Simulation summary

tetragonal Ir4 Ni1 Ti5 (P4/mmm) by DFT (r2SCAN) -> lightness (L*) 77, CIELAB a* -1, CIELAB b* -1, C* (CIELAB color) 1
tetragonal Al4 Pd1 Y2 Zn3 (P-4m2) by DFT (r2SCAN) -> lightness (L*) 78, CIELAB a* 0.00, CIELAB b* 0.00, C* (CIELAB color) 0.00